{"compound": "monoclinic Cs2Cu2ZrTe4", "space_group": "P2", "system": "C222 ordered phase, 50% dissimilar pairs", "method": "PET-OMAD-S (machine-learned potential)", "energy relative to the C222 ordering with 100% unlike pairs [meV/atom]": 60.41}
{"compound": "monoclinic K2Au2ZrTe4", "space_group": "C2", "method": "DFT (PBEsol)", "energy relative to the C222 ordering with 100% unlike pairs [meV/atom]": 115.0}